AuZr3O (space group Cmcm) by r2SCAN meta-GGA → abs. cross section per particle volume (small sphere in water, 400–700 nm) 16 μm²/μm³, abs. cross section per particle volume (small sphere in water, 700–1350 nm) 4.2 μm²/μm³
Sc2VCo2 (space group C2/c) by r2SCAN meta-GGA → absolute value of eQV_zz/h at the vanadium nucleus 3.86 MHz, highest pure quadrupole resonance frequency of vanadium 0.820 MHz, electric field gradient Vzz at Co -1.52 ×10²¹ V/m², quadrupole asymmetry parameter for cobalt 0.92, absolute value of eQV_zz/h at the cobalt nucleus 15.5 MHz, highest pure quadrupole resonance frequency of cobalt 3.01 MHz